First-principles data

compound, space group, functional, remark, ballistic conductance per area (across the (001) plane) [×10¹⁵ S/m²], ballistic conductance per area (across the (110) plane) [×10¹⁵ S/m²], ballistic conductance per area (across the (111) plane) [×10¹⁵ S/m²], ballistic conductance per area (mean over all planes) [×10¹⁵ S/m²]
B20 RhSi, P213, r2SCAN meta-GGA, not checked against measurements, 0.0954, 0.0981, 0.0997, 0.0981